Calculated properties

When the gas-phase ion-pair formation e⁻ + InMe3(NMe3) → InMe3⁻ + NMe3⁺ + e⁻ is calculated with ωB97M-V//ωB97X-D3(BJ) (remark: not checked against measurements), the thermochemical onset at 0 K is 8.36 eV. We ran transition-state theory with Eckart tunneling on ωB97M-V//ωB97X-D3(BJ) on the gas-phase reaction MoOF4 + Si(OH)2(OSiH3)2 → Mo(OSi(OH)(OSiH3)2)(OH)F4 (second reactant: a molecular model of a geminal silanol; surface modeled: silica) (remark: not checked against measurements) and found that its log₁₀ of the rate coefficient in cm³ molecule⁻¹ s⁻¹ at 100 °C in the high-pressure limit is -28.1, its log₁₀ of the rate coefficient in cm³ molecule⁻¹ s⁻¹ at 200 °C in the high-pressure limit is -25.7, its log₁₀ of the rate coefficient in cm³ molecule⁻¹ s⁻¹ at 300 °C in the high-pressure limit is -24.1 and its log₁₀ of the rate coefficient in cm³ molecule⁻¹ s⁻¹ at 400 °C in the high-pressure limit is -22.9. When the aqueous cleavage of the Ge-Si bond of Ge(OSiH3)(SiH3)2-SiH3 (a cluster model of SiGe under its native oxide) by F⁻ (associative attack at 1 molar etchant, with 3 more water molecules included explicitly) is calculated with PBE0-D3(BJ)/SMD//B3LYP-D4 (remark: this method missed its lab check; no saddle was found, so a constrained structure stands in for it), the first transition-state free energy referenced to the reactants at infinite separation (germanium–fluorine bond formation, 25 °C) is 56.5 kJ/mol. When a 5-atom Ag cluster on bare TiN(111), ending in Ti (lowest form found, unreacted with the surface) is calculated with DFT (PBEsol) (remark: the same calculation in r2SCAN+rVV10 missed its lab check; the slab's magnetism may be an artefact), the binding energy per atom relative to isolated adatoms (positive = bound) is 0.15 eV, the excess energy per atom relative to the bulk metal is -0.34 eV, the cohesive energy per atom of the adsorbed cluster, including its bonding to the surface, vs. free atoms (positive = bound) is 3.42 eV and the dissociation energy into adsorbed 3-atom and 2-atom clusters is 0.28 eV. When an In atom (bonded to 5 O; 3.92 Å from the defect) at an O vacancy holding two H (charge 0; as two H on metals; the missing O was bonded to 3 In; nearest metals In at 1.9 Å, In at 2.2 Å, In at 2.3 Å, Zn at 2.9 Å and Zn at 3.2 Å) in amorphous In-Ga-Zn-O (In:Ga:Zn = 4:2:3) is calculated with LAK on r2SCAN geometries (remark: such values missed their lab check, which had only other elements; a learned potential made the glass), the ¹¹⁵In quadrupolar coupling constant C_Q is -187 MHz. When the etch step *Ge + *OH + HF(g) → *Ge-F + H2O(g) (HF turning OH into H2O; once the site has reacted with 1 HF) on GeO2 (rutile, P4₂/mnm, clean (110) surface) (1.07 nm² slab cell) is calculated with HSE06-D3(BJ)//r2SCAN+rVV10 (remark: not checked against measurements; a better way to the gas may need less; sensitive to the slab's thickness), the energy change on desorption of the gaseous product is 1.98 eV. We ran PBE0-D3(BJ)//ωB97X-D3(BJ) on the gas-phase dissociation BH(NEtMe) → B(NEtMe) + H (remark: not checked against measurements) and found that its bond cleavage energy at 0 K is 3.13 eV. We ran rev-vdW-DF2 on r2SCAN+rVV10 geometries on the reaction Si-H + HCl → Si-Cl + H2 of one molecule with one Si-H bond in hydrogenated a-SiC containing 42 atom % H (Si40C44H60 supercell) (lowest value found among bonds of this type) (remark: the same calculation in r2SCAN+rVV10 missed its lab check on reaction energies; the glass is a bond-switching model) and found that its final-state energy relative to the free reactant molecule and pristine glass (by-product in the gas phase, negative if exoergic) is -1.09 eV. We ran transition-state theory on optB88-vdW//r2SCAN+rVV10 (no better than guessing on published processes) on the initial uptake of bis(tert-butylimido)bis(dimethylamido)molybdenum after the inhibitor pyridine (100 Pa; a layer with a one-molecule gap in each cell wherever it stays) on clean Mo(110) vs. a-Si3N4 bearing 4.3 NH2/nm² and 4.3 NH/nm² (gas-phase precursor at a pressure of 10 Pa) (remark: r2SCAN+rVV10 missed its lab check on sticking probabilities; first steps on ideal surfaces, not a film's selectivity; one patch of a glass that a learned potential made; the limits are for a further step that takes 1 s or no time; the slab has a lower form; this approach missed its lab check on selectivity; uptake on Mo(110) is rough) and found that its lower bound on the base-10 logarithm of the uptake rate on Mo(110) relative to Si3N4 at 150 °C is -21.8, its lower bound on the base-10 logarithm of the uptake rate on Mo(110) relative to Si3N4 at 250 °C is -17.9, its lower bound on the base-10 logarithm of the uptake rate on Mo(110) relative to Si3N4 at 350 °C is -16.4, its upper bound for the uptake rate on Mo(110) relative to that on Si3N4, as log10, at 150 °C is -20.6, its upper bound for the uptake rate on Mo(110) relative to that on Si3N4, as log10, at 250 °C is -16.8 and its upper bound for the uptake rate on Mo(110) relative to that on Si3N4, as log10, at 350 °C is -14.2. When the (0001) I3 (T2) stacking fault in hexagonal Ti in P6_3/mmc is calculated with DFT (r2SCAN) (remark: rough), the expansion normal to the fault plane is 0.09 angstrom. When initially clean a-HfO2 with substitutional S_O at an areal density of 2.5 nm⁻² (1.20 nm² slab cell) is calculated with r2SCAN+rVV10 (remark: a rebuilt layer, which a real surface needn't reach; from a provisional projection; one patch of a glass that a learned potential made), the pre-modification mean ICOHP of the back bonds to O that survive, at surface Hf that becomes bonded to 1 added S is -4.59 eV and the avg. ICOHP (Hf–O back bonds, intact), after modification, surface Hf bound to 1 added S is -5.11 eV. We ran B3LYP-D4/C-PCM with no outer waters on aqueous [Cu(C2H7NO)(OH)] (linear, singlet, ligand bound by 1 amine N, protonated at alcohol O; ligand, in any protonation state: ethanolamine) and found that its distance from the Cu center to the coordinated amine nitrogen is 1.930 angstrom and its Cu–O(hydroxo) bond length is 1.846 angstrom.